Simulation summary

Calculations on Gd₂Tl₂SbBi₃ in P6/mmm, hexagonal with PBE+U yield a net magnetic moment of 0.0 μB/atom.